compound & space group & case & theory & remark & surface energy σ [J/m²] \\
\hline
Nb$_2$HfScC$_4$(01$\bar{1}$8) slab & #166 & - & r2SCAN meta-GGA & - & 1.59 \\
strontium hafnate (SrHfO$_3$) & #62 & (001) slab & r2SCAN+rVV10 & - & 1.63 \\
tellurium tetrafluoride (TeF$_4$) & #19 & (100) slab & r2SCAN+rVV10 & - & 0.31 \\
Ni$_3$Pr$_2$P$_4$(112) slab & #115 & no spin & r2SCAN meta-GGA & - & 1.18 \\
IrLaSi(100) slab & #198 & - & r2SCAN meta-GGA & - & 1.58 \\
Ni3B & Pnma & (011) surface, no spin & DFT (PBEsol) & - & 2.63 \\
Ag2TiO3 & C2/c & (110) surface & r2SCAN meta-GGA & - & 0.74 \\
ZnPd$_6$Zr(201) slab & #123 & - & r2SCAN meta-GGA & - & 1.61 \\
ULu$_2$O$_6$(013) slab & #71 & - & r2SCAN meta-GGA & - & 1.01 \\
In$_2$MgGeN$_4$(102) slab & #121 & - & r2SCAN meta-GGA & - & 1.73 \\
Cd$_2$HgMgSe$_4$(110) slab & #121 & - & r2SCAN+rVV10 & - & 0.47 \\
Cu2CoTeO6 & I212121 & (100) surface & r2SCAN+U & - & 1.39 \\
Al$_3$Fe$_3$Mn$_2$(10$\bar{2}$) slab & #8 & - & r2SCAN meta-GGA & - & 1.89 \\
Ta$_{16}$PbSr$_7$O$_{48}$(001) slab & #8 & - & r2SCAN meta-GGA & - & 1.27 \\
W$_3$Ta(111) slab & #225 & - & r2SCAN+rVV10 & - & 4.19 \\
Ga$_{11}$ZnHf$_4$(113) slab & #99 & - & r2SCAN meta-GGA & - & 1.28 \\
MgHg3Te4 & I-42m & (001) surface & r2SCAN+rVV10 & - & 0.23 \\
wurtz-kesterite SnZnLi$_2$S$_4$(10$\bar{2}$) slab & - & - & r2SCAN meta-GGA & - & 0.52 \\
rock-salt lead polonide(111) slab & - & - & r2SCAN+rVV10 & - & 0.44 \\
Cs2SeS & Imm2 & (110) surface & r2SCAN meta-GGA & - & 0.16 \\
TiIr & P4/mmm & (211) surface & r2SCAN meta-GGA & - & 2.32 \\
Sc$_6$GeTe$_5$(131) slab & #12 & - & r2SCAN+rVV10 & - & 0.63 \\
Ag$_3$PmTe$_3$(11$\bar{2}$3) slab & #148 & - & r2SCAN+rVV10 & - & 0.39 \\
Mn5Si3-type pentatitanium trisilicide(0001) slab & - & - & r2SCAN meta-GGA & - & 2.15 \\
Mg$_2$TeO$_5$(100) slab & #63 & - & r2SCAN+rVV10 & - & 1.07 \\
Hf2SnN MAX phase & P63/mmc & (10-11) surface & r2SCAN meta-GGA & - & 1.33 \\
NaRhSe2 & P-3m1 & (0001) surface & r2SCAN+rVV10 & - & 0.72 \\
MgNiO2 & P4/mmm & (110) surface & r2SCAN+U & - & 1.12 \\
Al$_4$NiBa(150) slab & #63 & no spin & r2SCAN meta-GGA & - & 0.68 \\
La3AlO6 & Cmc21 & (221) surface & r2SCAN meta-GGA & may be polar & 1.02 \\
Zn$_2$MgO$_3$(310) slab & #36 & - & r2SCAN meta-GGA & - & 1.24 \\
Zr$_2$CN(10$\bar{1}$4) slab & #166 & - & r2SCAN meta-GGA & - & 1.59 \\